formula & symmetry & case & theory & remark & result \\
\hline
CuIn$_2$AsS$_2$ & I-4m2 & - & PET-MAD-S 1.6 (machine-learned potential) & - & Hill-averaged shear modulus G$_H$ 26.15 GPa; E$_{VRH}$ 69.09 GPa; C$_{11}$ 112.8 GPa; C$_{12}$ 31.94 GPa; C$_{13}$ 52.24 GPa; C$_{33}$ 81.55 GPa \\
RuGe (ruthenium germanide) & Pm-3m & uniaxially strained by +2.4% along [001], zero transverse strain & PBEsol & doubtful & strain energy 9.764 meV per atom \\
intermetallic LaGa$_2$ & P6/mmm & - & rev-vdW-DF2 & - & DOS within ~0.2 eV of E$_F$ 0.512 states/eV per atom; avg. Fermi velocity v$_F$ 5.158 10⁵ m/s \\
Hf2ZrS6 & - & sheet, +2% biaxial strain in its plane & PBEsol & - & ionization potential (IP) 6.46 eV \\
intermetallic TaWRu$_3$Co$_3$ & P4mm & -0.75% isotropic strain within the (001) plane & PBEsol & - & average volume per atom 12.7 A^3/atom \\
LiCu2P2 & I4/mmm & +2.4% uniaxial strain along [001], other dimensions held & PET-OMat-S (machine-learned potential) & - & strain energy 5.157 meV per atom; uniaxial stress (tension positive) 4.676 GPa \\
Pb$_4$SnTe$_5$ (lead tin telluride) & C2/m & +0.5% isotropic strain within the (100) plane & GFN1-xTB (tight binding) & - & strain energy 0.482 meV per atom; mean in-plane normal stress in the tension-positive convention 0.495 GPa \\
VTiNbO6 & Cm & +3% biaxial strain in the (001) plane & PBE & doubtful: the gap is so narrow that the bands may be crossed or inverted & calculated electronic band gap 0.06 eV \\